{"formula": "Ti2MnFeRh2Al2", "sg": "P-4m2", "case": "neutral Fe-on-Mn antisite, 32-atom cell, from the pure elements", "xc": "GGA-PBEsol", "formation energy [eV]": -0.58}
{"formula": "(100)-oriented gadolinium copper oxide surface", "sg": "I4/mmm", "case": "thickness t = 3.9 Å", "xc": "r2SCAN+SOC", "total magnetic moment per atom [μ_B/atom]": 2.14}
{"formula": "Sc₄SnBiN₂", "sg": "P6̄m2", "xc": "EV93", "electronic DOS in a window of about ±0.2 eV centered on the Fermi energy [states/eV per atom]": 0.465}
{"formula": "SrRhAl₄Si₂", "sg": "P4/mmm", "case": "substitutional Ag impurity at the Rh site (Ag_Rh), 12.5% Ag substitution", "xc": "r²SCAN", "electronic DOS in a window of about ±0.4 eV centered on the Fermi energy [states/eV per atom]": 0.229}
{"formula": "BaRuO₄", "sg": "P2₁/c", "case": "substitutional F impurity at the O site (F_O) (site 4 of 4), 1-in-16 replacement", "xc": "PBE0", "calculated largest Eg near the Fermi energy [eV]": 2.974, "calculated gap between the highest occupied and lowest unoccupied levels [eV]": 2.974, "total spin magnetic moment of the cell [μ_B]": 7, "highest spin magnetic moment among all atomic sites [μ_B]": 0.946}
{"formula": "Sn₄SbP₂", "sg": "R3̄m", "case": "substitutional Al impurity at the Sn site (Al_Sn) (6-fold site), 1-in-16 replacement", "xc": "r2SCAN+rVV10", "remark": "doubtful: it includes the strain energy of another functional's geometry", "substitution energy [eV]": -0.01}
{"formula": "Cs₃KS₂", "sg": "P4̄m2", "xc": "r2SCAN+D4", "calculated largest Eg near the Fermi energy [eV]": 2.243, "calculated gap between the highest occupied and lowest unoccupied levels [eV]": 2.243}
{"formula": "Sb3Se4", "sg": "R-3m", "case": "sheet, 1 layer", "xc": "HSE12s", "electronic DOS in a window of about ±0.2 eV centered on the Fermi energy [states/eV per atom]": 0.350}
{"formula": "Au₅Cu₃", "sg": "Cmmm", "case": "substitutional Ni impurity at the Au site (Ni_Au) (site 1 of 3), 1-in-20 replacement", "xc": "optB88-vdW", "remark": "doubtful: it includes the strain energy of another functional's geometry", "substitution energy [eV]": 0.18}
{"formula": "(100)-oriented Pb₄SnS₅ surface", "sg": "I4/m", "case": "thickness t = 4.6 Å", "xc": "HISS+SOC", "E_vac − E_VBM [eV]": 4.89}
{"formula": "Sc₂SiS", "sg": "Cmcm", "case": "substitutional Ge impurity at the Si site (Ge_Si), 1-in-8 replacement", "xc": "SevenNet-0 (machine-learned potential)", "substitution energy [eV]": 0.05}
{"formula": "Ni₂InSn₂", "case": "(100) thin film, ~9 Å thick ({100} of the parent tetragonal lattice)", "xc": "HSE06", "electronic DOS in a window of about ±0.2 eV centered on the Fermi energy [states/eV per atom]": 0.314}
{"formula": "YRhAl₄Ge₂", "sg": "R3̄m", "xc": "HSE06", "remark": "doubtful: it includes the strain energy of another functional's geometry", "formation energy per atom [eV per atom]": -0.71}
{"formula": "Sb₂S₂Te", "sg": "R3̄m", "case": "2D sheet, 1-layer", "xc": "PBEsol+D3", "electron affinity χ [eV]": 4.82}
{"formula": "Pt₂Pd₃Cu", "sg": "P4/mmm", "xc": "r²SCAN", "mean atomic volume [Å3/atom]": 14.5}
{"formula": "ZrTiN₂", "sg": "P3m1", "xc": "r²SCAN", "a-axis length [Å]": 3.131, "length of lattice vector c [Å]": 15.28}
{"formula": "MgSc₃Ru₂", "sg": "P4/mmm", "case": "substitutional Ag impurity at the Mg site (Ag_Mg), 11.1% Ag substitution", "xc": "HISS", "electronic DOS in a window of about ±0.4 eV centered on the Fermi energy [states/eV per atom]": 0.470}
{"formula": "(101̄1)-oriented RhPt surface", "sg": "R3̄m", "case": "thickness t = 7.0 Å", "xc": "r²SCAN", "avg. NN distance rNN [Å]": 2.651, "vertical distance between the film's topmost and bottommost nuclei [Å]": 6.220, "smallest interatomic separation [Å]": 2.616}
{"formula": "Ti5Se4", "sg": "I4/m", "case": "Ir substituting for Ti (12-fold site), 1 in 15", "xc": "OFR2", "electronic DOS in a window of about ±0.4 eV centered on the Fermi energy [states/eV per atom]": 0.778}
{"formula": "Ba₄PtO₆", "sg": "R3̄c", "case": "substitutional Nb impurity at the Pt site (Nb_Pt), 1-in-4 replacement", "xc": "r²SCAN", "remark": "doubtful", "substitution energy [eV]": -5.93}
{"formula": "Zr₅Ru₆Al", "sg": "C2/m", "case": "substitutional Ta impurity at the Zr site (Ta_Zr) (site 3 of 3), 1-in-10 replacement", "xc": "r2SCAN+SOC", "remark": "doubtful: it includes the strain energy of another functional's geometry", "substitution energy [eV]": 0.32}
{"formula": "La₂AlSi", "sg": "P2₁/m", "xc": "GGA-PBEsol", "compression modulus [GPa]": 58}
{"formula": "Sc₄FeCoSi₂Ge₂", "sg": "Cm", "xc": "vdW-DF3-opt2", "mean atomic volume [Å3/atom]": 16.2}
{"formula": "YPtAg₂", "sg": "I4/mmm", "case": "substitutional In impurity at the Ag site (In_Ag), 1-in-18 replacement", "xc": "r²SCAN", "substitution energy [eV]": 0.01}